First-principles data

Within r²SCAN with half a core hole, the mean spectrum of 8 random O atoms in amorphous In-Ga oxide (In:Ga = 2:1) (defect-free, quenched sample 4, 1 eV broadening, energy scale calibrated to ZnO's measured peak) (remark: such values missed their lab check; a learned potential made the glass) is found to have an oxygen K-edge photoabsorption onset (defined by σ reaching 0.25 Mb) of 531.59 eV, a spectral centroid E_c of the oxygen K-edge absorption in the range 528 to 548 eV of 538.60 eV, a position of the 1st of 2 absorption peaks at the O K edge of 533.8 eV and an O K-edge absorption peak energy (2nd of 2 peaks) of 538.2 eV.